First-principles data

We ran r2SCAN meta-GGA on cubic ordered Ta0.25Nb0.75 (Fm-3m) and found that its mean energy of a set of vacancies is 2.64 eV.